Computed values

Crystal, Space group, Functional, Compression modulus [GPa]
N₃Te₆Y₇, "P3̄1m, No. 162", r2SCAN+rVV10, 59